Calculated properties

At the SevenNet-0 (machine-learned potential) level, Nb3WO8 (space group C2/m, #12) (under uniaxial strain of -0.75% in the [010] direction) (remark: doubtful: it relaxed to a cell whose proportions differ from the given one's by over 8%) shows a strain energy of 0.257 meV atom⁻¹ and a uniaxial stress σ (positive in tension) of -0.850 GPa.
At the PBEsol level, Na2PtH4 (space group I4/mmm, #139) (ε_biax = -3% in the (100) plane) shows a strain energy of 4.806 meV atom⁻¹ and an average in-plane stress (tensile positive) of -1.942 GPa.
According to LDA, Na3LiS4 (space group P3m1) (+2% biaxial strain in the (0001) plane) has a strain energy of 3.618 meV atom⁻¹ and an average in-plane stress (tensile positive) of 1.656 GPa.
At the LDA level, an isolated sheet of ZrTe2 (zirconium ditelluride) (biaxially strained in plane by +3%) shows a strain energy of 11.68 meV atom⁻¹ and an avg. in-plane σ_2D (tension > 0) of 1.220 N/m.
According to PBEsol, Hf2NbO6 (space group P-3m1) (+3% biaxial strain in the (0001) plane) has a strain energy of 15.16 meV atom⁻¹ and an average in-plane stress (tensile positive) of 7.816 GPa.
According to PET-OMat-S (machine-learned potential), MoSiC2 (space group P3m1, #156) (ε_biax = +1.5% in the (0001) plane) has a strain energy of 5.506 meV atom⁻¹ and an average in-plane stress (tensile positive) of 4.829 GPa.
At the PET-MAD-S 1.6 (machine-learned potential) level, K2AgF4 (potassium tetrafluoroargentate(II)) (space group I4/mmm, #139) (ε_biax = +1.5% in the (110) plane) shows a strain energy of 1.447 meV atom⁻¹ and an average in-plane stress (tensile positive) of 0.826 GPa.
At the GFN1-xTB (tight binding) level, rocksalt indium nitride (+1.5% biaxial strain parallel to (001), zero out-of-plane strain) shows a strain energy of 6.935 meV atom⁻¹ and an average in-plane stress (tensile positive) of 4.492 GPa.
At the PET-OMat-S (machine-learned potential) level, MgZnSeTe (space group Pmm2, #25) (+1.5% biaxial strain parallel to (001), zero out-of-plane strain) shows a strain energy of 3.642 meV atom⁻¹ and an average in-plane stress (tensile positive) of 1.323 GPa.
At the EAM (force field) level, Ti3CuAl2 (space group P2/m, #10) (ε_biax = +1% in the (001) plane) shows a strain energy of 1.721 meV atom⁻¹ and an average in-plane stress (tensile positive) of 1.632 GPa.
According to rigid-ion Morse (force field), Zn2ScAl3O8 (space group R-3m, #166) (ε_biax = +1.6% in the (0001) plane) has a strain energy of 6.049 meV atom⁻¹ and an average in-plane stress (tensile positive) of 5.930 GPa.
According to PET-OMat-S (machine-learned potential), TiNbCo4 (space group Pmma, #51) (ε_biax = +0.8% in the (010) plane) has a strain energy of 1.833 meV atom⁻¹ and an average in-plane stress (tensile positive) of 2.893 GPa.
At the RPBE level, Sr4CuCoN4 (space group C2/m, #12) (ε_biax = -0.5% in the (001) plane) shows a strain energy of 0.379 meV atom⁻¹ and an average in-plane stress (tensile positive) of -0.643 GPa.
At the PET-OMAD-S (machine-learned potential) level, Sn7Si5 (space group P3m1) (-1% biaxial strain in the (0001) plane) shows a strain energy of 1.742 meV atom⁻¹ and an average in-plane stress (tensile positive) of -1.004 GPa.
At the PET-OMAD-S (machine-learned potential) level, TiSi (space group Cmmm) (-1.5% biaxial strain in the (001) plane) shows a strain energy of 4.997 meV atom⁻¹ and an average in-plane stress (tensile positive) of -3.821 GPa.
According to PBE+D3, LiCaGaAs2 (space group P3m1, #156) (-3.6% biaxial strain parallel to (0001), zero out-of-plane strain) has a strain energy of 23.58 meV atom⁻¹ and an average in-plane stress (tensile positive) of -5.408 GPa.